Calculated properties

DFT (r2SCAN) run on WCo3Al2 (P4/mmm) finished: average volume per atom = 12.0 Å3/atom
DFT (r2SCAN) run on Cu3Pd4O12 (Im-3) finished: magnitude of the O quadrupole coupling constant = 11.9 MHz, max. NQR freq. (O) = 3.53 MHz
DFT (r2SCAN) run on CaLaAgAu (F-43m) finished: imaginary dielectric function ε2 (interband only) at 3 eV = 6.1, imaginary dielectric function ε2 (interband only) at 5 eV = 7.1
DFT (r2SCAN) run on ZrCuSn (Pnma) finished: D(EF) with spin-orbit interaction = 0.39 per eV per atom